crystal  space group  system  theory  remark  result
RbNa2H3  Immm  -  RPA@r2SCAN  -  formation energy per atom -0.3 eV atom⁻¹
Hf2GeN  P63/mmc  +1.2% biaxial strain in the (0001) plane  PBEsol  without LO-TO splitting  maximum zone-center phonon frequency (no LO-TO splitting) 532 cm⁻¹
ordered Rb0.5K0.5HI2  I222  -  optB88-vdW  without LO-TO splitting  maximum zone-center phonon frequency (no LO-TO splitting) 712 cm⁻¹
Ge3N2O3  Cmcm  -  r2SCAN  -  bulk modulus 185 GPa